{"formula": "ordered CrSe0.5Te0.5", "sg": "P-3m1", "xc": "PET-OMat-S (machine-learned potential)", "elastic constant C44 [GPa]": 19.55}
{"formula": "Gd3InP3", "sg": "Pnma", "xc": "PBE+U", "volume [Å³/atom]": 24.0}
{"formula": "GaP (gallium phosphide)", "case": "+1% biaxial strain parallel to (110)", "xc": "LDA", "theoretical band gap [eV]": 1.36, "expt.": "GaP (F-43m): band gap = 2.3 eV (p-type)"}
{"formula": "KBiHf2O6", "sg": "C2/m", "xc": "WC", "hole mass (harmonic mean over directions) [m_e]": 0.703}
{"formula": "Pt2Ni2GeSi3", "sg": "Pm", "case": "+0.5% strain applied along the [010] axis", "xc": "r2SCAN", "density of states within about 0.2 eV of the Fermi level [states/eV per atom]": 0.220}
{"formula": "Mg2GeSiN4", "sg": "Pc", "case": "+1.5% uniaxial strain along [001]", "xc": "SevenNet-l3i5 (machine-learned potential)", "volume [Å³/atom]": 11.6}
{"formula": "InGaNSb", "sg": "R3m", "case": "+2.4% biaxial strain in the (10-10) plane, other dimensions held", "xc": "PBEsol", "remark": "doubtful", "mean Fermi velocity [10⁵ m/s]": 4.164, "energy relative to the unstrained cell [meV/atom]": 11.77}
{"formula": "Mo3SnSe8", "sg": "Pmm2", "xc": "GFN1-xTB (tight binding)", "remark": "doubtful: it relaxed to a cell whose proportions differ from the given one's by over 8%", "volume [Å³/atom]": 20.4}
{"formula": "HfGeO4 (hafnium germanate)", "sg": "P-4m2", "xc": "GW (G0W0@PBE)", "theoretical band gap [eV]": 2.02}
{"formula": "ordered Sn0.5Si0.5O2", "sg": "P-421m", "xc": "r2SCAN", "elastic constant C13 [GPa]": 167.8, "elastic constant C33 [GPa]": 594.5, "elastic constant C44 [GPa]": 138.2, "Poisson's ratio (Hill average)": 0.258, "longitudinal speed of sound in a polycrystal [km/s]": 8.579, "transverse speed of sound in a polycrystal [km/s]": 4.900}
{"formula": "Al2GeSiO7", "sg": "Cm", "xc": "PBE", "mean electron mass [m_e]": 0.45}
{"formula": "RhCu3", "sg": "Cmmm", "xc": "PBEsol", "volume [Å³/atom]": 12.1}
{"formula": "LiFeHf2O6", "sg": "Pmm2", "case": "at 8 GPa", "xc": "r2SCAN", "lattice constant a [Å]": 3.418, "lattice constant b [Å]": 8.666, "lattice constant c [Å]": 3.935, "density [g/cm³]": 7.349, "mean distance to the nearest neighbour [Å]": 1.981, "mean distance from the Hf site to its 6 nearest neighbours [Å]": 2.130}
{"formula": "CaCl2 (calcium chloride)", "sg": "Fm-3m", "xc": "SCAN", "shear modulus (Hill average) [GPa]": 11.20, "Young's modulus (Hill average) [GPa]": 30.90, "elastic constant C11 [GPa]": 97.01, "elastic constant C12 [GPa]": 15.35, "elastic constant C44 [GPa]": 2.77}
{"formula": "CsRb5Au2Ge8", "sg": "Pmm2", "case": "-1.6% biaxial strain parallel to (001)", "xc": "PBEsol", "mean electron mass [m_e]": 0.60}
{"formula": "Lu2NbVO8", "sg": "I-4", "xc": "HSE03", "theoretical smallest direct gap [eV]": 4.060}